Simulation summary

At the r2SCAN meta-GGA level, Cr₃Ga₄ in #12 shows a nearest neighbours (Cr–Ga) of 2.55 Å.
At the r²SCAN+rVV10 level, BiInBr₆ in #5 shows a nearest neighbours (In–Br) of 2.69 Å and a nearest neighbours (Bi–Br) of 2.86 Å.
At the r²SCAN+U level, CaCuMg14O16 in Pmmm shows a nearest neighbours (Cu–O) of 1.95 Å, a nearest neighbours (Mg–O) of 2.04 Å and a nearest neighbours (Ca–O) of 2.14 Å.
According to r2SCAN meta-GGA, Y₂Pt₄CuAs₃ in #115 has a nearest neighbours (Pt–As) of 2.38 Å, a nearest neighbours (Pt–Cu) of 2.48 Å and a nearest neighbours (Y–As) of 3.22 Å.
According to r2SCAN meta-GGA, Sc₂CSb in #194 has a nearest neighbours (Sc–C) of 2.31 Å and a nearest neighbours (Sc–Sb) of 3.08 Å.
According to r²SCAN+rVV10, Cs₂OsBr₆ in #225 has a nearest neighbours (Os–Br) of 2.50 Å and a nearest neighbours (Cs–Br) of 3.74 Å.
At the r²SCAN+rVV10 level, Cs₄InSbCl₁₂ in #123 shows a nearest neighbours (Sb–Cl) of 2.39 Å, a nearest neighbours (In–Cl) of 2.53 Å and a nearest neighbours (Cs–Cl) of 3.49 Å.
At the r2SCAN meta-GGA level, AcCuSbH in #156 shows a nearest neighbours (Cu–H) of 1.67 Å, a nearest neighbours (Ac–H) of 2.60 Å and a nearest neighbours (Cu–Sb) of 2.63 Å.